| Formula | Space group | System | Theory | Dissolution energy of strontium [eV] | Solution energy of Sr referenced to its chemical potential at saturation [eV] | ΔV per Sr atom [Å³] |
|---|---|---|---|---|---|---|
| tetragonal pentatantalum trisilicide | - | dilute Sr solute | r²SCAN | 3.43 | 4.01 | 12.7 |
| MoHf₂C₃ | P3̄m1 | dilute Sr solute | r²SCAN | 3.61 | 3.92 | 9.7 |
| AlB2-type tantalum diboride | P6/mmm | dilute Sr solute | r²SCAN | 1.81 | 2.76 | 9.3 |
| Ti₉ScN₉ | P1̄ | dilute Sr solute | r²SCAN | 3.40 | 3.40 | 12.2 |
| NbTa₅C₆ | C2/m | dilute Sr solute | r²SCAN | 2.96 | 3.24 | 9.8 |